Calculated properties

Q: What does r²SCAN give for Al2O5Pb [Cmcm]?
A: The electron effective mass mn* (density of states) is 0.40 m_0, the 300 K effective density of conduction-band states NC is 6.4e+18 cm⁻³, the energy separation between the two lowest conduction bands is 1.21 eV, the effective mass of holes is 1.8 m_0, the mh* (DOS) is 7.4 m_0 and the effective DOS Nv (T = 300 K) is 5.1e+20 cm⁻³.